Calculations on trigonal AcNiOsO6 [P312] with r2SCAN+U yield a formation energy of -1.9 eV per atom. Calculations on monoclinic Fr2GeB4O9 [C2] with r2SCAN yield a mean Bader charge (Fr) of 0.92 e, a mean Bader charge (Ge) of 2.53 e, a mean Bader charge (B) of 2.42 e and a mean Bader charge (O) of -1.56 e. Calculations on tetragonal Ti4Sb2N [I4/mmm] with r2SCAN yield a quadrupole coupling size (N) of 0.445 MHz and a highest NQR line (N) of 0.347 MHz. With r2SCAN+rVV10, we obtain for C2H5KN3O3PS2 [P-1] an electron mass (at 2° from b) of 3.2 m_e, an electron mass (normal to the bc plane) of 9.6 m_e and an electron mass (at 3° from c) of 18 m_e. Calculations on Rb5CuCl6 [C2/m] with HSE06 yield a calculated least direct gap of 4.21 eV and a calculated band gap with spin-orbit coupling of 4.15 eV. With r2SCAN, we obtain for orthorhombic YMn6Al6 [Imm2] a bulk modulus of 88 GPa. With r2SCAN, we obtain for tetragonal Ag4Cu3F10 [I4/mmm] a log moment slope with log volume of 0.02 and a hydrostatic bulk modulus of 90.9 GPa. With r2SCAN shifted to the HSE06 gap, we obtain for rhombohedral Sr2PbV2O8 [R3m] an onset of direct absorption at 1 per μm of 4.93 eV, a calculated onset above band gap of 0.17 eV, an onset of direct absorption at 10 per μm of 4.93 eV, a direct absorption at 589 nm of 0.00 per μm and an efficiency of an ideal solar cell 0.5 μm thick by direct absorption of 0.0 %. With r2SCAN, we obtain for orthorhombic ScHf2Ni4Ge2Si2 [Immm] an absorption of a small sphere in water (400 to 700 nm) of 12 μm²/μm³ and an absorption of a small sphere in water (700 to 1350 nm) of 4.1 μm²/μm³. With r2SCAN, we obtain for Y2CTe [P63/mmc] an elastic constant (C11) of 163 GPa, an elastic constant (C12) of 52.5 GPa, an elastic constant (C13) of 52.3 GPa, an elastic constant (C33) of 186 GPa and an elastic constant (C44) of 66.9 GPa. With r2SCAN, we obtain for hexagonal Ni7Ga [P-6m2] an absorption of a small sphere in water (400 to 700 nm) of 16 μm²/μm³ and an absorption of a small sphere in water (700 to 1350 nm) of 3.7 μm²/μm³. Calculations on monoclinic PdPtCl6 [C2/m] with r2SCAN+rVV10 yield a mean Bader charge (Pd) of 0.78 e, a mean Bader charge (Pt) of 1.04 e and a mean Bader charge (Cl) of -0.30 e.